Calculated properties

compound; space group; case; method; remark; computed energy band gap [eV]
cubic SiC2N4; Pn-3m; +3% (001) biaxial strain, out-of-plane dimension fixed; DSH; doubtful: the step to a band edge, which was taken from another method's bands, may not hold here; 7.47